According to TASK, a Si dangling bond (backed by three O) with added S near the interface of SiO2 on Si0.75Ge0.25(001) strained to Si (3.6 Å into the amorphous SiO2 from interface 2) (remark: one site in one model; shallow levels aren't counted; a lower structure may be missing) has a stable charge state across the Si$_{0.75}$Ge$_{0.25}$ band gap of -1 e.